Computed values

reaction Zr(CH3)* + H* → Zr* + CH4* on Si-terminated ZrSi2(021) (axes c < a < b) by rev-vdW-DF2 (remark: this method missed its lab check; only an estimate, as no saddle converged) → ΔE‡ from the separately adsorbed reactants 0.93 eV
the reaction CCH2CHCCCHCHC* + O* → CCHCHCCCHCHC* + OH* on Ir(100) by r2SCAN+rVV10//rev-vdW-DF2 (remark: the same calculation in rev-vdW-DF2 missed its lab check; a much lower path may exist) → ΔE‡ from the separately adsorbed reactants 1.56 eV
reaction of adsorbed cyclo[C(CHCH2)CH(O)CHCHCH] with adsorbed O to adsorbed cyclo[C(CHCH)CH(O)CHCHCH] and OH on Rh(100) by optB88-vdW//rev-vdW-DF2 (remark: the same calculation in rev-vdW-DF2 missed its lab check) → ΔE‡ from the separately adsorbed reactants 1.46 eV
reaction H2O* + O* → 2 OH* on Al/Rh-terminated RhAl(110) precovered with 8.9 O per nm², lateral cell area: 1.01 nm² by optB88-vdW//rev-vdW-DF2 (remark: the same calculation in rev-vdW-DF2 missed its lab check on clean surfaces' barriers; the surface itself rearranges; the layer rearranges into a higher form than its reference, and a lower one may exist; may include a further rebuilding of the surface) → ΔE‡ from the separately adsorbed reactants 0.30 eV, activation energy of the reverse reaction from the separately adsorbed products 0.50 eV, coverage-induced shift of the transition-state energy from its clean-surface value, both relative to the gas phase -0.73 eV
the reaction HfCpNCl2* + H* → HfCpNCl* + HCl* on Hf/N-terminated HfN(100) by r2SCAN+rVV10//rev-vdW-DF2 (remark: the same calculation in rev-vdW-DF2 missed its lab check; freeing the products takes more than this barrier; only an estimate, as no saddle converged; a reactant or product has no intact minimum) → ΔE‡ from the separately adsorbed reactants 2.31 eV
reaction Ru(acac)3* + O* → Ru(CH3C(O)CHC(CH2)O)(acac)2* + OH* on Ru(10-15) precovered with 5.9 O per nm², 1.69 nm² cell, acac: acetylacetonate by r2SCAN+rVV10//rev-vdW-DF2 (remark: the same calculation in rev-vdW-DF2 missed its lab check on clean surfaces' barriers; the layer rearranges into a higher form than its reference, and a lower one may exist; the search may have missed a lower arrangement of the layer) → ΔE‡ from the separately adsorbed reactants 1.09 eV
reaction ZrF4* + Al* → ZrF3* + AlF* on Al-terminated D023-ZrAl3(110) by optB88-vdW//rev-vdW-DF2 (remark: the same calculation in rev-vdW-DF2 missed its lab check; the saddle is only one stage's, and another may be higher; DFT didn't follow the whole path) → ΔE‡ from the separately adsorbed reactants 1.26 eV
the reaction NiCp2* + H* → Ni(Cp)* + CpH* on Ni/Si-terminated NiSi(010) (axes b < a < c) by rev-vdW-DF2 (remark: this method missed its lab check; the path may rise further; a much lower path may exist; only an estimate, as no saddle converged) → ΔE‡ from the separately adsorbed reactants 1.67 eV
surface reaction CHCHCHCHCH(ads) + O(ads) → CHCHCHCHC(ads) + OH(ads) on Pt(111) by r2SCAN+rVV10//rev-vdW-DF2 (remark: the same calculation in rev-vdW-DF2 missed its lab check) → ΔE‡ from the separately adsorbed reactants 1.41 eV
the reaction Cu(hfac)(vtms)* + H* → Cu(vtms)* + Hhfac* on Al/Cu-terminated η2-CuAl(001) (axes b < c < a), Hhfac: hexafluoroacetylacetone (enol), hfac: hexafluoroacetylacetonate, vtms: vinyltrimethylsilane, SiC5H12 by r2SCAN+rVV10//rev-vdW-DF2 (remark: the same calculation in rev-vdW-DF2 missed its lab check; the saddle is only one stage's, and another may be higher; DFT didn't follow the whole path) → ΔE‡ from the separately adsorbed reactants 1.43 eV
elementary step HfI4(ads) + SiI3(ads) → HfI3(ads) + SiI4(ads) on Si-terminated HfSi(210) (b < c < a axis setting) by r2SCAN+rVV10//rev-vdW-DF2 (remark: the same calculation in rev-vdW-DF2 missed its lab check; an adsorbate has partly split; close to its periodic image, so may depend on the cell's size; the barrier may be too low, as DFT didn't follow the whole path; a much lower path may exist) → ΔE‡ from the separately adsorbed reactants 1.33 eV
surface step MoO2Br2* + H* → MoO2Br* + HBr* on the Mo/Si-terminated (110) surface of tetragonal MoSi2 by optB88-vdW//rev-vdW-DF2 (remark: the same calculation in rev-vdW-DF2 missed its lab check; the saddle is mainly another motion than the bond's breaking) → ΔE‡ from the separately adsorbed reactants 1.55 eV
ALD surface step MoOCl3* + B* → MoOCl2* + BCl* on Mo(110) with 23.2 nm⁻² of preadsorbed B, lateral cell area: 1.12 nm² by RPBE//rev-vdW-DF2 → ΔE‡ from the separately adsorbed reactants 0.88 eV
reaction of adsorbed 1-dimethylamino-2-propoxide with CH3CH2OH* to form adsorbed 1-dimethylamino-2-propanol and CH3CH2O* on Cu(111), Hdmap: 1-dimethylamino-2-propanol, dmap: 1-dimethylamino-2-propoxide by optB88-vdW//rev-vdW-DF2 (remark: the same calculation in rev-vdW-DF2 missed its lab check) → ΔE‡ from the separately adsorbed reactants 0.19 eV
reaction Ni(tmeda)Cl2* + Al(CH3)3* → Ni(tmeda)Cl* + Al(CH3)3Cl* on Ni(111), tmeda: tetramethylethylenediamine by r2SCAN+rVV10//rev-vdW-DF2 (remark: the same calculation in rev-vdW-DF2 missed its lab check; the path may rise further; only an estimate, as no saddle converged; the top lies below the separated reactants or products) → ΔE‡ from the separately adsorbed reactants -0.24 eV
the reaction Al(N(CH3)2)* + H* → Al* + HN(CH3)2* on Al-terminated NiAl(100) by rev-vdW-DF2 (remark: this method missed its lab check; the saddle is only one stage's, and another may be higher; DFT didn't follow the whole path) → ΔE‡ from the separately adsorbed reactants 1.42 eV